Within rev-vdW-DF2, Mo2O2Cl8 in the solid state (molecular crystal, space group P-1, 1 formula unit per primitive cell) is found to have a mass per unit volume of 2.981 g cm⁻³ and a wavenumber of the lowest-lying optical phonon at the Brillouin zone center of 44 cm^-1.
ZrO2 (polar orthorhombic Pca2₁) doped with In on 6.25% of the cation sublattice and charge-balanced by vacancies on 1.56% of O sites ((001) film at 0% biaxial strain, one quasi-random Zr30In2O63 cell) was studied in r2SCAN+rVV10, where its volumetric mass density equals 6.056 g cm⁻³ and its effective polar optical phonon frequency equals 303 cm^-1.
Within GGA-PBEsol, randomly distributed substitutional O on N sites in ditungsten nitride (W2N) (space group I41/amd) (12.0 per 100 lattice sites, or 36% of the N sites) is found to have a crystallographic density Dx of 17.6 g cm⁻³ and a ΔV/V0 vs. the defect-free crystal with equal site count (uncertainty ≥ 0.5 percentage points) of 1.1 %.
gallium-doped wurtzite Al0.67Sc0.33N (33.3% of cation sites) (stress-free, one quasi-random Sc16Al16Ga16N48 cell) was studied in r2SCAN+rVV10, where its volumetric mass density equals 4.282 g cm⁻³, its effective polar-mode frequency perpendicular to the c-axis equals 575 cm^-1 and its effective IR-active phonon frequency for E ∥ c equals 482 cm^-1.
wurtzite GaN with La on 8.33% of the cation sites ((0001) film at +2% biaxial strain, one quasi-random Ga44La4N48 cell) was studied in r2SCAN+rVV10, where its volumetric mass density equals 6.029 g cm⁻³, its effective polar-mode frequency perpendicular to the c-axis equals 476 cm^-1 and its effective IR-active phonon frequency for E ∥ c equals 460 cm^-1.
Hf0.5Zr0.5O2:Ce (Pca2₁, Ce on 9.38% of cation sites) (stress-free, one quasi-random Zr15Hf14Ce3O64 cell) was studied in r2SCAN+rVV10, where its volumetric mass density equals 8.046 g cm⁻³ and its effective polar optical phonon frequency equals 295 cm^-1.
Within r2SCAN+rVV10, P42/nmc tetragonal Hf0.5Zr0.5O2 containing 6.25% titanium on the metal sites (clamped to the polar phase's (001) plane at -2% biaxial strain, in its own lowest orientation, one quasi-random Hf15Zr15Ti2O64 cell) is found to have a volumetric mass density of 8.313 g cm⁻³ and an effective polar optical phonon frequency of 215 cm^-1.
P42/nmc tetragonal ZrO2 containing 6.25% germanium on the metal sites (clamped to the polar phase's (001) plane at -3% biaxial strain, in its own lowest orientation, one quasi-random Zr30Ge2O64 cell) was studied in r2SCAN+rVV10, where its volumetric mass density equals 6.126 g cm⁻³ and its effective polar optical phonon frequency equals 251 cm^-1.
the tetragonal P42/nmc phase of ZrO2 with Al on 6.25% of the cation sublattice, 1.56% of O sites vacant for charge compensation and a further 1.56% vacant without compensation (stress-free, one quasi-random Zr30Al2O62 cell) was studied in r2SCAN+rVV10, where its volumetric mass density equals 5.924 g cm⁻³ and its effective polar optical phonon frequency equals 229 cm^-1.
WN in the amorphous state (without spin) was studied in PBEsol on rescaled r2SCAN cells (remark: not checked against measurements; a learned potential made the glass), where its mass density (ρm) equals 14.17 g cm⁻³.
Within GGA-PBEsol, randomly placed interstitial N atoms in IrAl (space group Pm-3m) (6.1 per 100 lattice sites, begun on the site that a DFT search chose) (remark: the interstitials may not be on their most stable site; many interstitials left their starting site; a cell changed shape, which a film might not allow; not fully relaxed) is found to have a crystallographic density Dx of 13.1 g cm⁻³ and a ΔV/V0 vs. the defect-free crystal with equal site count (uncertainty ≥ 0.5 percentage points) of 4.5 %.
Within r2SCAN+rVV10, polar Pca2₁ orthorhombic HfO2 ((101) film at 0% biaxial strain) is found to have a volumetric mass density of 10.560 g cm⁻³ and an effective polar optical phonon frequency of 312 cm^-1.
wurtzite AlN with Zn on 16.7% of the cation sites and Hf on 16.7% of the cation sites (stress-free, one quasi-random Al32Zn8Hf8N48 cell) was studied in r2SCAN+rVV10, where its volumetric mass density equals 5.337 g cm⁻³, its effective polar-mode frequency perpendicular to the c-axis equals 592 cm^-1 and its effective IR-active phonon frequency for E ∥ c equals 480 cm^-1.
O-deficient, In-doped monoclinic HfO2 (P21/c), 6.25% of cation sites holding In and 1.56% of O sites empty for charge neutrality (stress-free, one quasi-random Hf30In2O63 cell) was studied in r2SCAN+rVV10, where its volumetric mass density equals 9.940 g cm⁻³ and its effective polar optical phonon frequency equals 344 cm^-1.
solid Mo(C5H12N2S)2(CO)4 (C5H12N2S has SMILES CN(C)C(=S)N(C)C) (molecular crystal, space group P-1, 2 formula units per primitive cell) was studied in rev-vdW-DF2, where its mass per unit volume equals 1.541 g cm⁻³.
t-HfO2:Al (P42/nmc) with 6.25% Al on the cation sublattice and 1.56% charge-compensating V_O on the O sublattice (clamped to the polar phase's (001) plane at 0% biaxial strain, in its own lowest orientation, one quasi-random Hf30Al2O63 cell) was studied in r2SCAN+rVV10 (remark: the tetragonal cell is distorted, and is tetragonal only on average), where its volumetric mass density equals 10.099 g cm⁻³ and its effective polar optical phonon frequency equals 257 cm^-1.
Within r2SCAN+rVV10, tetragonal P42/nmc HfO2 with La and Nb substituting 3.12% and 3.12% of the cations, respectively (stress-free, one quasi-random Hf30LaNbO64 cell) (remark: the tetragonal cell is distorted, and is tetragonal only on average) is found to have a volumetric mass density of 10.191 g cm⁻³ and an effective polar optical phonon frequency of 244 cm^-1.
Randomly distributed substitutional Al on Ru sites in elemental ruthenium (Ru) (space group P63/mmc) (3.1 per 100 lattice sites) was studied in GGA-PBEsol, where its crystallographic density Dx equals 12.4 g cm⁻³ and its ΔV/V0 vs. the defect-free crystal with equal site count (uncertainty ≥ 0.5 percentage points) equals 0.1 %.
the solid form of Ti(C12H23P)2Cl4 containing the C12H23P moiety (SMILES C1CCC(PC2CCCCC2)CC1) (molecular crystal, space group P21/c, 2 formula units per primitive cell) was studied in rev-vdW-DF2, where its mass per unit volume equals 1.377 g cm⁻³ and its length of the crystallographic unique axis equals 10.100 Å.
Within GGA-PBEsol, randomly distributed substitutional Si on Ta sites in ditantalum silicide (Ta2Si) (space group I4/mcm) (6.2 per 100 lattice sites, or 9% of the Ta sites) is found to have a crystallographic density Dx of 12.8 g cm⁻³ and a ΔV/V0 vs. the defect-free crystal with equal site count (uncertainty ≥ 0.5 percentage points) of -1.0 %.
Within r2SCAN+rVV10, wurtzite AlN co-doped with Be (4.17% of cation sites) and Ge (4.17% of cation sites) (stress-free, one quasi-random Al44Be2Ge2N48 cell) is found to have a volumetric mass density of 3.400 g cm⁻³, an effective polar-mode frequency perpendicular to the c-axis of 668 cm^-1 and an effective IR-active phonon frequency for E ∥ c of 616 cm^-1.
Within r2SCAN+rVV10, ZrO2 (polar orthorhombic Pca2₁) doped with Gd on 12.5% of the cation sublattice and charge-balanced by vacancies on 3.12% of O sites (stress-free, one quasi-random Zr28Gd4O62 cell) (remark: a more distorted form of the stress-free polar phase is lower) is found to have a volumetric mass density of 6.202 g cm⁻³ and an effective polar optical phonon frequency of 280 cm^-1.
Randomly distributed substitutional Cl on Cu sites in copper (Cu) (space group Fm-3m) (2.9 per 100 lattice sites) was studied in GGA-PBEsol, where its crystallographic density Dx equals 9.03 g cm⁻³ and its ΔV/V0 vs. the defect-free crystal with equal site count (uncertainty ≥ 0.5 percentage points) equals 2.4 %.
tetragonal P42/nmc ZrO2 with Mg and Ta substituting 3.12% and 6.25% of the cations, respectively (stress-free, one quasi-random Zr29Ta2MgO64 cell) was studied in r2SCAN+rVV10, where its volumetric mass density equals 6.296 g cm⁻³ and its effective polar optical phonon frequency equals 182 cm^-1.
wurtzite Ga0.75Sc0.25N with In on 2.08% of the cation sites (stress-free, one quasi-random Ga35Sc12InN48 cell) was studied in r2SCAN+rVV10, where its volumetric mass density equals 5.396 g cm⁻³, its effective polar-mode frequency perpendicular to the c-axis equals 541 cm^-1 and its effective IR-active phonon frequency for E ∥ c equals 480 cm^-1.
Within rev-vdW-DF2, solid Zr(C5H15N2Si)3Cl (C5H15N2Si has SMILES CN(C)[N-][Si](C)(C)C) (molecular crystal, space group P21/c, 4 formula units per primitive cell) is found to have a mass per unit volume of 1.226 g cm⁻³ and a length of the crystallographic unique axis of 10.171 Å.
Within r2SCAN+rVV10, O-deficient, Ba-doped monoclinic ZrO2 (P21/c), 3.12% of cation sites holding Ba and 1.56% of O sites empty for charge neutrality (clamped to the polar phase's (001) plane at +3% biaxial strain, in its own lowest orientation, one quasi-random Zr31BaO63 cell) is found to have a volumetric mass density of 5.739 g cm⁻³ and an effective polar optical phonon frequency of 333 cm^-1.
wurtzite GaN co-doped with Zn (8.33% of cation sites) and Si (8.33% of cation sites) (stress-free, one quasi-random Ga40Zn4Si4N48 cell) was studied in r2SCAN+rVV10, where its volumetric mass density equals 5.941 g cm⁻³, its effective polar-mode frequency perpendicular to the c-axis equals 551 cm^-1 and its effective IR-active phonon frequency for E ∥ c equals 528 cm^-1.
solid Zr(C5Me5)(BH4)2Cl (molecular crystal, space group P21/c, 4 formula units per primitive cell) was studied in rev-vdW-DF2, where its mass per unit volume equals 1.417 g cm⁻³ and its length of the crystallographic unique axis equals 14.383 Å.
Within rev-vdW-DF2, ZrF4 in the solid state (framework structure, space group P42/m, 8 formula units per primitive cell) is found to have a mass per unit volume of 4.531 g cm⁻³, a lattice constant a of 7.948 Å, a lattice constant c of 7.761 Å and a wavenumber of the lowest-lying optical phonon at the Brillouin zone center of 73 cm^-1.
Within r2SCAN+rVV10, lutetium-doped wurtzite Ga0.75Sc0.25N (12.5% of cation sites) (stress-free, one quasi-random Ga30Sc12Lu6N48 cell) is found to have a volumetric mass density of 6.000 g cm⁻³, an effective polar-mode frequency perpendicular to the c-axis of 527 cm^-1 and an effective IR-active phonon frequency for E ∥ c of 431 cm^-1.
Within RPBE on rescaled r2SCAN cells, W64B20N16 in the amorphous state (without spin) (remark: not checked against measurements; a learned potential made the glass) is found to have a mass density (ρm) of 15.64 g cm⁻³.